Calculated properties

[DFT-HSE06] CsNaHgF6 in P312: E_f = -1.66 eV/atom
[MS-B86bl] orthorhombic Li₅AuCu₄ in Cmmm, #65: E_f = -0.13 eV/atom
[DFT-r2SCAN] monoclinic Pb₃HgSn₂S₆ in C2/m, #12 (remark: doubtful: it includes the strain energy of another functional's geometry): E_f = -0.48 eV/atom
[DFT (LDA)] monoclinic AgCdI₃ in C2/m, #12: E_f = -0.70 eV/atom